## (001)-oriented SrVO₃/P4mm-PbZr₀.₅Ti₀.₅O₃/SrVO₃ heterostructure with SrO-terminated electrodes under short-circuit boundary conditions, 17 cation planes thick, ending in (Zr,Ti)O2, ordered alloy, cubic perovskite SrVO3 strained to fit the film, abrupt single-domain model, at the interface that the polarization points away from
r²SCAN+rVV10 results
remark: not checked against measurements
interfacial Ti–Sr contact density (Ti in the film, Sr in the electrode): 12.6 per nm²
minimum distance between Ti in the film and Sr in the electrode: 3.47 Å
average Ti(film)–Sr(electrode) contact distance: 3.47 Å